Computed values

According to DD-PBE0 on HSE06 geometries, a Sc substitutional on Hf paired with a Ti substitutional on Hf in HfZrO4 (#7) (polar orthorhombic phase, Hf and Zr in alternate (001) planes, charge 0, spin 1/2, about C1 symmetry, nucleus: Hf with 7 O at 2.02 to 2.41 Å, 4.68 Å from the atom with the most spin) (remark: a lower, rearranged state exists) has an atomic spin population (Voronoi partitioning) of 0.001 electrons.